We ran DFT-HSE06 on Tl2PdCl3Br (space group Amm2, No. 38) (-0.8% uniaxial strain along [001]) and found that its computed direct gap Eg,dir is 2.645 eV.
When Na5CuSb2 (space group R-3m, No. 166) is calculated with DFT-HSE06, the computed direct gap Eg,dir is 1.390 eV.
We ran DSH on α-WO3 (space group P4/ncc, No. 130) (+3% uniaxial strain along [110]) and found that its computed direct gap Eg,dir is 2.321 eV. In experiments on unstrained WO3 (P21/c), the smallest direct gap is 3.5 eV (direct optical gap, photoelectrochemical).
We ran DFT-HSE06 on Lu2InGaN4 (space group Amm2, No. 38) and found that its computed direct gap Eg,dir is 2.423 eV.